| Crystal | Symmetry | System | Theory | Remark | Result | lab value |
|---|---|---|---|---|---|---|
| HgPbTe₂ | P4/mmm, #123 | - | PET-MAD-S 1.6 (machine-learned potential) | - | elastic stiffness constant C44 11.76 GPa; Poisson's ratio (Hill) 0.308; longitudinal sound velocity vl (polycrystalline) 2.771 km/s; isotropic aggregate VS 1.459 km/s; ΘD (elastic) 153.0 K | - |
| SiGe2P4 | P21/m | - | GGA-PBE | - | mean bond length between the P site and its 3 nearest neighbours 2.340 Å | - |
| Y₃Sc₂InN₆ | Cm, #8 | -0.75% biaxial strain parallel to (010) | DFT-LDA | - | electron effective mass 0.32 m_0 | - |
| SiGe | R3̄m, #166 | (101̄0) plane strained biaxially by +3%, remaining dimensions unchanged | PET-OMat-S (machine-learned potential) | - | strain energy per atom 20.75 meV/atom; average in-plane stress (tensile positive) 4.697 GPa | - |
| K₄Ag₂AsBi | Amm2, #38 | +3% biaxial strain parallel to (001) | GGA-PBEsol | - | wavenumber of the lowest-lying optical phonon at the Brillouin zone centre (negative if imaginary) 46.45 cm-1 | - |
| Fe₂AsO₅ | Imma, #74 | - | GGA-PBE | doubtful | electronic DOS in a window of about ±0.4 eV centered on the Fermi energy 0.261 states/eV per atom | - |
| Be₂SbTaAs₄ | Pmm2, #25 | - | MACE-MPA-0 (machine-learned potential) | - | wavenumber of the lowest-lying optical phonon at the Brillouin zone centre (negative if imaginary) 49.48 cm-1 | - |
| Co₃NiSi₈ | Pm3̄m, #221 | - | LAK | - | volume per atom 12.8 Å³ per atom | - |
| Li₇NbO₆ | R3, #146 | -1% biaxial strain parallel to (0001) | GGA-PBEsol | - | electron effective mass 2.43 m_0 | - |
| Pb₂Cd₃ZnSe₆ | P4/mmm, #123 | at 2 GPa | PET-OMAD-S (machine-learned potential) | - | volume per atom 23.1 Å³ per atom | - |
| B2 ZnEr | Pm-3m | - | GGA-PBE | - | a 3.583 Å; density 8.400 g/cm3; mean distance to the closest neighbouring atom 3.103 Å | a = 3.531 Å (CsCl type) |
| PbHf₂SiO₈ | Pm, #6 | in the unit cell of TiHf₂SiO₈ | r2SCAN meta-GGA | - | direction-averaged hole mass mh (harmonic mean) 2.643 m_0 | - |
| InBP₂ | P4̄m2, #115 | (001) plane strained biaxially by +3%, remaining dimensions unchanged | HSE06 hybrid DFT | - | calculated electronic band gap 1.13 eV | - |
| Ga3InN4 | Amm2 | - | revTPSS | - | electron effective mass 0.08 m_0 | - |
| wurtzite CdSe | P6₃mc, #186 | +0.8% biaxial strain parallel to (112̄0) | GGA-PBEsol | - | strain energy per atom 0.591 meV/atom; average in-plane stress (tensile positive) 0.565 GPa | - |
| ZnSnN₂ | Ima2, #46 | - | DFT-LDA | doubtful | electronic DOS in a window of about ±0.2 eV centered on the Fermi energy 0.042 states/eV per atom | - |